{"formula": "InAlNSb", "sg": "R3m", "xc": "PBE", "electronic density of states near the Fermi level (within about 0.2 eV) [states/eV per atom]": 0.243, "direction-averaged ωp [eV]": 2.937, "Drude plasma frequency for light polarized in the basal plane [eV]": 3.257, "intraband plasma frequency ωp (E ∥ c) [eV]": 2.159, "⟨ρλ⟩ (orientational average) [10⁻¹⁶ Ω m²]": 34.65, "basal-plane resistivity scaling figure of merit (ρ0λ) [10⁻¹⁶ Ω m²]": 29.27}
{"formula": "SrPbTi₂O₆", "sg": "P4/mmm", "case": "ε_biax = -1% in the (001) plane", "xc": "r2SCAN", "remark": "doubtful", "average electron effective mass [m₀]": 0.66}